Si(100)-(2×1) with one NH2 and one H coadsorbed on each dimer in a non-alternating arrangement along the row, surface N atom (bonded to 2 H and Si, and to Zr of the adsorbate; 0.1 Å below the adsorbate-free surface's top heavy atom) beside intact adsorbed Zr(NMe2)4, θ = 0.85 nm⁻² by r2SCAN+rVV10 → interatomic distance between bonded N and H atoms 1.02 Å, interatomic distance between bonded N and Si atoms 1.80 Å, r(N_surf–Zr_ads) 2.59 Å